DFT results

O6RhSr2Ta (I4/m, tetragonal), vacant rhodium site
functional: r2SCAN with HSE06 band edges
remark: further charges may be stable
FWHM at 300 K of the luminescence from electron capture by a centre of charge -2: 0.47 eV

Ba2Ga6O11 (Pnnm, orthorhombic), vacant barium site, Wyckoff site 4g, x = 0.03, y = 0.15, z = 0
functional: r2SCAN with HSE06 band edges
remark: further charges may be stable
FWHM at 300 K of the luminescence from electron capture by a centre of charge -1: 0.67 eV